First-principles data

chlorine substituting for oxygen in amorphous InGaZnO4 with a low density of 5.24 g/cm³, at an O site originally bonded to Zn at 2.02 Å, Zn at 2.04 Å, In at 2.22 Å, In at 2.23 Å / HISS (remark: a learned potential made the glass; not checked against measurements; one site in one model) / Fermi level, counted upwards from the conduction band minimum, at which the ion takes two electrons and parts into a neutral O vacancy and a distant ion (charge +1): 0.37 eV